First-principles data

The (010) surface of La(H2PO2)3·H2O in P-1 (ending in half a plane of H over O, from the bulk band edges) was studied in hybrid DFT (HSE06), where its electron affinity equals 1.66 eV. Within hybrid DFT (HSE06), the (10-10) surface of CuCrO2 in P63/mmc (ending in CuO2 over 2 Cr, from the bulk band edges) is found to have an electron affinity of 2.54 eV. The (100) surface of Ge2ON2 in Cmc21 (ending in half a plane of O over Ge, from the bulk band edges) was studied in hybrid DFT (HSE06), where its electron affinity equals 6.26 eV. The (11-20) surface of InAlVF6 in P312 (ending in F over F and F, from the bulk band edges) was studied in hybrid DFT (HSE06), where its electron affinity equals 2.07 eV. the (10$\bar{1}$0) SrGaSbO surface in P6$_3$mc (outermost layer a half layer of Ga$_2$O$_2$, subsurface SrSb, from the bulk band edges) was studied in hybrid DFT (HSE06), where its electron affinity equals 2.22 eV. A (1 1 $\bar{1}$)-oriented surface of bismuth niobate (BiNbO$_4$) in C2/c (outermost layer O (out of BiO), subsurface Bi (out of BiO) and O, from the bulk band edges) was studied in hybrid DFT (HSE06), where its electron affinity equals 3.41 eV. Within hybrid DFT (HSE06), the (0 1 0) orthorhombic silicon disulfide surface (outermost layer S, subsurface Si, from the bulk band edges) is found to have an electron affinity of 3.03 eV. Within DFT (r2SCAN), the (0 1 0) orthorhombic indium vanadate surface (outermost layer a half layer of In, subsurface 2 O, from the bulk band edges) is found to have an electron affinity of 5.61 eV. the (1 0 1) Ti$_3$Pt$_4$Bi$_2$Sb$_2$ surface in I$\bar{4}$2m (outermost layer Pt, subsurface Sb, from the bulk band edges) was studied in DFT (r2SCAN), where its electron affinity equals 3.95 eV. Within DFT (r2SCAN), the (0 1 0) ordered Sr$_{0.75}$Ca$_{0.25}$SnO$_3$ surface in Pm (outermost layer O, subsurface O and 2 Sn, from the bulk band edges) is found to have an electron affinity of 3.57 eV. the (1 1 0) BiMnSnO$_6$ surface in P4$_2$nm (outermost layer O, subsurface O, O and Bi$_2$Mn$_2$Sn$_2$O$_6$, from the bulk band edges) was studied in DFT (r2SCAN), where its electron affinity equals 6.13 eV. Within hybrid DFT (HSE06), the (1 0 0) Co$_4$SnS$_8$ surface in F$\bar{4}$3m (outermost layer 2 S, subsurface 2 Co, from the bulk band edges) is found to have an electron affinity of 4.92 eV.